Simulation summary

| compound | symmetry | theory | result |
|---|---|---|---|
| Pb$_3$ZnSnTe$_5$ | R3m | r²SCAN | volume 32 Å^3/atom |
| MgHfZnGa | Pmmm | PET-OMat-S (machine-learned potential) | bulk modulus B$_0$ 87 GPa |
| D019 MoIr$_3$ | - | PBEsol+DMFT | highest long-lived on-site d-electron moment in the paramagnetic (PM) phase 0.077 Bohr magnetons; largest instantaneous d-electron local moment 1.758 Bohr magnetons; quasi-particle mass in units of the bare band mass 1.034 |
| Ta$_3$SnPb$_2$Se$_6$ | P$\bar{6}$2m | PET-MAD-S 1.6 (machine-learned potential) | shear modulus (VRH average) 20.28 GPa; aggregate Young's modulus Y (VRH) 54.33 GPa; ω$_{max}$(Γ) of the simulation cell 254.8 cm-1; mixing energy relative to TaSnSe$_2$ and TaPbSe$_2$ in the P$\bar{6}$m2 structure -1.736 meV per atom; isotropic Poisson ratio (VRH) 0.340 |